Relaxed structures from a DFT study of the aqueous cleavage of the Sb-O bond of Sb(OH)2-OSb(OH)2 (a cluster model of the native oxide of a III-V compound of Sb) by acid hydrolysis with H3O⁺; 3 further explicit waters

They can include metastable forms and fragments. Learned potentials proposed many of the starting structures.

The products' complex (13 H, 9 O and 2 Sb atoms, charge +1, singlet), relaxed in B3LYP-D4 in a continuum of water:
24
pbc="F F F"
O -1.771 2.009 1.127
Sb -2.667 0.988 -0.305
O -1.721 -0.749 -0.027
O -1.214 1.645 -1.74
Sb 2.037 0.486 0.248
O 0.672 1.053 1.636
O 0.856 -0.757 -0.862
O -0.408 -0.327 -3.245
O -0.707 -1.794 2.321
O 1.175 1.937 -0.944
O 1.929 -1.694 1.648
H -0.853 1.665 1.318
H -0.778 -0.726 -0.345
H 0.984 -1.803 1.941
H 1.13 -1.681 -0.731
H 0.184 -0.07 -3.968
H 0.669 0.479 2.419
H 0.182 -0.565 -2.488
H -1.103 -2.666 2.469
H -1.179 -1.424 1.535
H 1.432 2.836 -0.681
H -0.269 1.827 -1.344
H 2.449 -1.611 2.463
H -1.026 0.942 -2.446

The reactants' complex (13 H, 9 O and 2 Sb atoms, charge +1, singlet), relaxed in B3LYP-D4 in a continuum of water:
24
pbc="F F F"
O 0.568 3.262 0.465
Sb 1.164 1.507 1.272
O -0.735 0.988 1.831
O 0.925 0.524 -0.443
Sb -0.569 0.107 -1.688
O -0.839 -1.835 -0.823
O -2.049 0.83 -0.574
O 1.185 -3.319 -1.431
O -1.819 3.652 -0.889
O -1.034 -1.703 1.741
O 2.919 -1.332 -0.828
H 1.036 4.016 0.862
H -1.015 1.42 2.656
H 2.252 -0.613 -0.703
H -1.762 0.906 0.37
H 1.912 -2.672 -1.223
H -0.072 -2.476 -1.048
H 1.32 -4.068 -0.831
H -0.939 -1.817 0.198
H -2.087 2.711 -0.886
H -1.914 -1.949 2.063
H -0.963 -0.723 1.882
H 3.477 -1.036 -1.564
H -0.962 3.62 -0.407
